Calculated properties

Mn2FeAl (P4/mmm) by HSE06 (remark: doubtful: it relaxed to a cell whose proportions differ from the given one's by over 8%) => bulk modulus B 90 GPa
Li2AgAuHfS4 (I222) by r2SCAN => one-third of the trace of the high-frequency dielectric tensor 5.162, long-wavelength index of refraction (isotropic average) 2.272
HfO2 (P42/nmc) by HSE06+BSE => refractive index at λ = 589 nm from the Bethe–Salpeter equation 2.304 [measured: HfO2 (phase not stated): refractive index 2.122 (at 589 nm)]
Rh4IrAl5 (P4/mmm) by PBEsol => mean atomic volume 13.2 Å³ per atom